## OsLaSi₃ (I4mm)
PBEsol + spin-orbit coupling results
high-energy cut-off of the phonon spectrum: 54 meV

## Cu₇Ge (Fm-3m)
r2SCAN results
high-energy cut-off of the phonon spectrum: 31 meV

## LiNbO2 (P63/mmc), electrons
PBEsol on HSE06 bands + spin-orbit coupling results
high-energy cut-off of the phonon spectrum: 87 meV

## Au₂Nb (P6/mmm)
PBEsol + spin-orbit coupling results
high-energy cut-off of the phonon spectrum: 27 meV

## IrV₃Hf₂ (R-3m)
r2SCAN results
high-energy cut-off of the phonon spectrum: 44 meV

## full-Heusler SnHfNi₂ (Fm-3m)
r2SCAN results
high-energy cut-off of the phonon spectrum: 24 meV

## LaIrSi (P213)
r2SCAN results
high-energy cut-off of the phonon spectrum: 51 meV

## Cr3Si-type Nb₃Si
r2SCAN results
high-energy cut-off of the phonon spectrum: 35 meV

## Ir₂RhSc₄ (R-3m)
PBEsol + spin-orbit coupling results
high-energy cut-off of the phonon spectrum: 39 meV

## Nb₂CTeS (P3m1)
PBEsol + spin-orbit coupling results
high-energy cut-off of the phonon spectrum: 77 meV

## ordered Mg₀.₅Zn₀.₅Ag (Fm-3m)
r2SCAN results
high-energy cut-off of the phonon spectrum: 31 meV

## tetragonal WSi2 (I4/mmm)
PBEsol + spin-orbit coupling results
high-energy cut-off of the phonon spectrum: 57 meV

## β-Sn (I41/amd)
r2SCAN results
high-energy cut-off of the phonon spectrum: 17 meV

## NbZr₃C₂N₂ (R-3m)
r2SCAN results
high-energy cut-off of the phonon spectrum: 79 meV

## CuIr₃ (R-3m)
r2SCAN results
high-energy cut-off of the phonon spectrum: 31 meV

## Cu3Au-type Ir₃Sc
PBEsol + spin-orbit coupling results
high-energy cut-off of the phonon spectrum: 33 meV

## Al₆PtTb₂Si₄ (R-3m)
r2SCAN results
high-energy cut-off of the phonon spectrum: 49 meV

## AgLaSb₂ (P4/nmm)
r2SCAN results
high-energy cut-off of the phonon spectrum: 19 meV

## ordered Mg₂IrGe₀.₅Si₀.₅ (P-6m2)
PBEsol + spin-orbit coupling results
high-energy cut-off of the phonon spectrum: 49 meV

## HfNb15 (Pm-3m)
PBEsol + spin-orbit coupling results
high-energy cut-off of the phonon spectrum: 27 meV

## PtMn₂Ti₃ (P4/mmm)
PBEsol + spin-orbit coupling results
high-energy cut-off of the phonon spectrum: 46 meV

## Al₄CoLa (Pmma)
r2SCAN results
high-energy cut-off of the phonon spectrum: 56 meV

## 3R-GaSe, p-type carriers
PBEsol on HSE06 bands + spin-orbit coupling results
high-energy cut-off of the phonon spectrum: 38 meV

## Ni₄Zr₃Ge₄ (Immm)
r2SCAN results
high-energy cut-off of the phonon spectrum: 36 meV

## AlZn₂Rh₄Zr (P4/mmm)
r2SCAN results
high-energy cut-off of the phonon spectrum: 39 meV

## Ga₂Ti (I4₁/amd)
r2SCAN results
high-energy cut-off of the phonon spectrum: 37 meV

## IrCoCaSi₂ (I-4m2)
r2SCAN results
high-energy cut-off of the phonon spectrum: 56 meV

## BaPtSb (P-6m2)
r2SCAN results
high-energy cut-off of the phonon spectrum: 22 meV

## RuBaP (P4/nmm)
r2SCAN results
high-energy cut-off of the phonon spectrum: 48 meV

## Zr2NiP2 (P63/mmc)
r2SCAN results
high-energy cut-off of the phonon spectrum: 55 meV

## BaNi2Ga (R-3m)
r2SCAN results
high-energy cut-off of the phonon spectrum: 34 meV

## rock-salt ScSb (Fm-3m)
PBEsol + spin-orbit coupling results
high-energy cut-off of the phonon spectrum: 30 meV